Simulation summary

[r2SCAN] Ca14YRuO4(O2)14 in I-4m2 (remark: the magnetic order is undecided): maximum local moment m_max = 1.30 μB, magnetization = 0.06 T, energy change from FM to the most stable non-FM ordering = 0.0 meV per magnetic atom
[r2SCAN+D4] La5Ge2As2 in P-3m1 (remark: the magnetic order is undecided): maximum local moment m_max = 0.06 μB, magnetization = 0.03 T, unsigned degree of spin polarisation at E_F = 62 %
[r2SCAN] VTi3O6 in R-3: maximum local moment m_max = 1.79 μB, magnetization = 0.11 T, unsigned degree of spin polarisation at E_F = 100 %, energy change from FM to the most stable non-FM ordering = 26.9 meV per magnetic atom
[r2SCAN] Ni7Al in Fm-3m: maximum local moment m_max = 0.89 μB, magnetization = 0.54 T, unsigned degree of spin polarisation at E_F = 64 %, energy change from FM to the most stable non-FM ordering = 37 meV per magnetic atom
[r2SCAN] Co4LuSi2 in P42/mnm (remark: the magnetic order is undecided): maximum local moment m_max = 1.50 μB, magnetization = 0.70 T, unsigned degree of spin polarisation at E_F = 28 %, energy change from FM to the most stable non-FM ordering = 0.0 meV per magnetic atom
[r2SCAN] Sm2Pr3Ge3 in I4cm (remark: 4f moments left out; the magnetic order is undecided): maximum local moment m_max = 0.23 μB, magnetization = 0.13 T, unsigned degree of spin polarisation at E_F = 30 %, energy change from FM to the most stable non-FM ordering = 2 meV per magnetic atom
[r2SCAN+U] TiFe2Ba3O8 in P4/mmm: maximum local moment m_max = 3.75 μB, magnetization = 0.00 T, energy change from FM to the most stable non-FM ordering = -201 meV per magnetic atom
[r2SCAN+U+rVV10] Al2Mn4Bi2PbCaO16 in Pm: maximum local moment m_max = 2.59 μB, magnetization = 0.00 T, energy change from FM to the most stable non-FM ordering = -2 meV per magnetic atom
[r2SCAN+U] Cr5FeCa6O24 in I-4m2 (remark: the magnetic order is undecided): maximum local moment m_max = 1.39 μB, magnetization = 0.05 T, energy change from FM to the most stable non-FM ordering = 0.0 meV per magnetic atom
[r2SCAN] Pd13Ni3 in Amm2: maximum local moment m_max = 1.24 μB, magnetization = 0.38 T, unsigned degree of spin polarisation at E_F = 57 %
[r2SCAN+rVV10] LaGdBi30O16Se32 in Pm (remark: the magnetic order is undecided): maximum local moment m_max = 6.97 μB, magnetization = 0.04 T, energy change from FM to the most stable non-FM ordering = 0.0 meV per magnetic atom
[r2SCAN+rVV10] YGd2KO4I2 in P4/mmm (remark: the magnetic order is undecided): maximum local moment m_max = 6.81 μB, magnetization = 0.00 T, energy change from FM to the most stable non-FM ordering = -3 meV per magnetic atom